Calculated properties

At the PBE0-D3(BJ)/SMD//B3LYP-D4 level, Si–Si bond cleavage in the silicon cluster model SiF3-SiH3 by OH⁻ in the presence of N(CH3)4⁺ in aqueous solution (3 further explicit waters, etchant at 1 mol/L, its parts already together, associative path) (remark: this method missed its lab check; the change with temperature is unreliable) shows a base-10 logarithm of the per-bond Eyring rate in s⁻¹ at 80 °C and a pre-associated etchant concentration of 1 mol L⁻¹ of 1.7.
At the LC-ωPBE-D3(BJ)/SMD//B3LYP-D4 level, the aqueous cleavage of the Si-Ge bond of Si(OH)3-Ge(GeH3)3 (a cluster model of SiGe) by HF2⁻ (3 further explicit waters, etchant at 1 mol/L, associative path) (remark: this method missed its lab check; the change with temperature is unreliable; ωB97M-V's barriers for Ge and SiGe are far above those from measured etch rates) shows a log10 of the Eyring rate constant per bond (s⁻¹) at 80 °C and 1 M etchant of 2.6.
At the PBE0-D3(BJ)/SMD//B3LYP-D4 level, the aqueous cleavage of the Ti-O bond of Ti(OH)2F-OTi(OH)3 (a cluster model of TiO2) by acid hydrolysis with H3O⁺ (3 further explicit waters, etchant at 1 mol/L, hydrolysis) (remark: this method missed its lab check; the change with temperature is unreliable; the metal has fewer neighbors than in many solids, so may react far more easily than its film; the metal may hold too few waters; ωB97M-V's barriers on metals are below measured ones; forms with a further bridge, which can be much lower, were left out) shows a log10 of the Eyring rate constant per bond (s⁻¹) at 80 °C and 1 M etchant of 5.2 and a log10 of the Eyring rate constant per bond (s⁻¹) at 160 °C and 1 M etchant of 4.7.
According to r2SCAN-D4/SMD//B3LYP-D4, the aqueous oxidation of the Ge-Ge bond of Ge(OH)3-GeH3 (a cluster model of germanium) by peracetic acid with HF (3 further explicit waters, etchant at 1 mol/L, its parts already together, multistep oxidation) (remark: this method missed its lab check; the change with temperature is unreliable; ωB97M-V's barriers for Ge and SiGe are far above those from measured etch rates) has a base-10 logarithm of the per-bond Eyring rate in s⁻¹ at 80 °C and a pre-associated etchant concentration of 1 mol L⁻¹ of 0.3.
At the r2SCAN-D4/SMD//B3LYP-D4 level, HF2⁻-mediated Si–N bond breaking in the Si(OH)3-NHSiH3 cluster model of silicon nitride in water (no further explicit waters, etchant at 1 mol/L, associative path) (remark: this method missed its lab check; the change with temperature is unreliable; with so few waters the barrier may be far off; ωB97M-V's Si-N barriers are far below those from measured etch rates) shows a log10 of the Eyring rate constant per bond (s⁻¹) at 80 °C and 1 M etchant of 6.5.
According to PBE0-D3(BJ)/SMD//B3LYP-D4, Hf–O bond cleavage in the hafnium silicate cluster model HfF3–OSi(OH)3 by HF with H3O⁺ in aqueous solution (3 further explicit waters, etchant at 1 mol/L, its parts already together, a path on which the metal first binds the new group) (remark: this method missed its lab check; the change with temperature is unreliable; B3LYP-D4 and ωB97M-V disagree, so the saddle may be misplaced; the metal has fewer neighbors than in many solids, so may react far more easily than its film; the metal may hold too few waters; ωB97M-V's barriers on metals are below measured ones; forms with a further bridge, which can be much lower, were left out) has a base-10 logarithm of the per-bond Eyring rate in s⁻¹ at 80 °C and a pre-associated etchant concentration of 1 mol L⁻¹ of 5.8.
According to PBE0-D3(BJ)/SMD//B3LYP-D4, Mo–O bond cleavage in MoO2(OH)-OMoO2OH (a cluster model of MoO3) by HF2⁻ in aqueous solution (1 further explicit water, etchant at 1 mol/L, a path on which the metal first binds the new group) (remark: this method missed its lab check; the change with temperature is unreliable; the metal has fewer neighbors than in many solids, so may react far more easily than its film; the metal may hold too few waters; with so few waters the barrier may be far off; ωB97M-V's barriers on metals are below measured ones; forms with a further bridge, which can be much lower, were left out) has a log10 of the Eyring rate constant per bond (s⁻¹) at 80 °C and 1 M etchant of 8.8.
At the LC-ωPBE-D3(BJ)/SMD//B3LYP-D4 level, wet-chemical Si-H bond oxidation by aqueous H2O2 in a Si(SiH3)3-H cluster representing silicon (1 further explicit water, etchant at 1 mol/L, multistep oxidation) (remark: this method missed its lab check; the change with temperature is unreliable) shows a log10 of the Eyring rate constant per bond (s⁻¹) at 80 °C and 1 M etchant of -14.8.
According to r2SCAN-D4/SMD//B3LYP-D4, Zr–O bond cleavage in Zr(OH)F2-OZr(OH)3 (a cluster model of ZrO2) by HF2⁻ in aqueous solution (3 further explicit waters, etchant at 1 mol/L, a path on which the metal first binds the new group) (remark: this method missed its lab check; the change with temperature is unreliable; the metal has fewer neighbors than in many solids, so may react far more easily than its film; the metal may hold too few waters; ωB97M-V's barriers on metals are below measured ones; forms with a further bridge, which can be much lower, were left out) has a log10 of the Eyring rate constant per bond (s⁻¹) at 80 °C and 1 M etchant of 6.6.
According to LC-ωPBE-D3(BJ)/SMD//B3LYP-D4, acid-mediated (H3O⁺) hydrolytic rupture of the Ge–O bond in the oxidized-SiGe model compound Ge(OH)3-OSiH3 in water (1 further explicit water, etchant at 1 mol/L, associative path) (remark: this method missed its lab check; the change with temperature is unreliable; with so few waters the barrier may be far off) has a log10 of the Eyring rate constant per bond (s⁻¹) at 80 °C and 1 M etchant of 1.8 and a log10 of the Eyring rate constant per bond (s⁻¹) at 160 °C and 1 M etchant of 2.3.
At the r2SCAN-D4/SMD//B3LYP-D4 level, Ge–Ge bond cleavage by water in the Ge cluster model Ge(OH)F2-GeH3 in the aqueous phase (3 further explicit waters, in pure water, associative path) (remark: this method missed its lab check; the change with temperature is unreliable; ωB97M-V's barriers for Ge and SiGe are far above those from measured etch rates) shows a log₁₀(k_TST/s⁻¹) per bond (pure H₂O, 80 °C) of -12.5 and a log₁₀(k_TST/s⁻¹) per bond (pure H₂O, 160 °C) of -9.4.
According to ωB97M-V/C-PCM//B3LYP-D4, the aqueous cleavage of the Mo-O bond of MoO2(OH)-OMoO2OH (a cluster model of MoO3) by OH⁻ (no further explicit waters, etchant at 1 mol/L, hydrolysis) (remark: this method missed its lab check; the change with temperature is unreliable; the metal has fewer neighbors than in many solids, so may react far more easily than its film; the metal may hold too few waters; with so few waters the barrier may be far off; ωB97M-V's barriers on metals are below measured ones; forms with a further bridge, which can be much lower, were left out) has a log10 of the Eyring rate constant per bond (s⁻¹) at 80 °C and 1 M etchant of 8.8.
At the ωB97M-V/SMD//B3LYP-D4 level, Ga–As bond cleavage in GaCl2(H2O)-AsH2 (a cluster model of GaAs) by HBr in aqueous solution (3 further explicit waters, etchant at 1 mol/L, its parts already together, a path on which the metal first binds the new group) (remark: this method missed its lab check; the metal has fewer neighbors than in many solids, so may react far more easily than its film; the metal may hold too few waters; ωB97M-V's barriers on metals are below measured ones) shows a base-10 logarithm of the per-bond Eyring rate in s⁻¹ at 25 °C and a pre-associated etchant concentration of 1 mol L⁻¹ of 4.9.
According to r2SCAN-D4/SMD//B3LYP-D4, acid-mediated (H3O⁺) hydrolytic rupture of the Ge–O bond in the oxidized-SiGe model compound GeF3-OSiH3 in water (3 further explicit waters, etchant at 1 mol/L, associative path) (remark: this method missed its lab check; the change with temperature is unreliable) has a log10 of the Eyring rate constant per bond (s⁻¹) at 80 °C and 1 M etchant of 5.3 and a log10 of the Eyring rate constant per bond (s⁻¹) at 160 °C and 1 M etchant of 4.9.
At the ωB97M-V/C-PCM//B3LYP-D4 level, the aqueous cleavage of the Zr-N bond of Zr(OH)3-NHZr(OH)3 (a cluster model of the oxidised surface of a nitride of Zr) by H2O2 (keeping its O-O bond) (3 further explicit waters, etchant at 1 mol/L, a path on which the metal first binds the new group) (remark: this method missed its lab check; the change with temperature is unreliable; the metal has fewer neighbors than in many solids, so may react far more easily than its film; the metal may hold too few waters; ωB97M-V's barriers on metals are below measured ones; forms with a further bridge, which can be much lower, were left out) shows a log10 of the Eyring rate constant per bond (s⁻¹) at 80 °C and 1 M etchant of 2.8.
At the ωB97M-V/C-PCM//B3LYP-D4 level, the Si–H bond-breaking reaction of SiH2(OH)-H with water in the aqueous phase (3 further explicit waters, in pure water, associative path) (remark: this method missed its lab check; the change with temperature is unreliable) shows a log₁₀(k_TST/s⁻¹) per bond (pure H₂O, 80 °C) of -4.8 and a log₁₀(k_TST/s⁻¹) per bond (pure H₂O, 160 °C) of -3.0.